Calculated properties

formula; space group; method; result
LiFe₂OF₅; Cm; PBE+U; "energy gain of the most stable altermagnetic configuration over the lowest non-altermagnetic one 30.2 meV per magnetic atom; average altermagnetic spin splitting 0.096 eV; max. AM spin splitting 0.41 eV"
hematite (ferric oxide); -; r²SCAN+U; energy gain of the most stable altermagnetic configuration over the lowest non-altermagnetic one 82.8 meV per magnetic atom
NaFe₂OF₅; Imm2; PBE+U; "energy gain of the most stable altermagnetic configuration over the lowest non-altermagnetic one 46.9 meV per magnetic atom; average altermagnetic spin splitting 0.081 eV; max. AM spin splitting 0.38 eV"
RbLiFe₂O₄; P2₁; r2SCAN; "energy gain of the most stable altermagnetic configuration over the lowest non-altermagnetic one 84.6 meV per magnetic atom; average altermagnetic spin splitting 0.016 eV; max. AM spin splitting 0.10 eV"